First-principles data

a single W adatom on Cu(111) with 0.25 ML In substituted into the top layer was studied in r2SCAN+rVV10 (remark: the adatom is metastable, as it's lower once it enters or rearranges the surface; functionals disagree on its spin; the added element's arrangement is assumed), where its energy change when the adatom swaps with a surface atom equals -1.403 eV.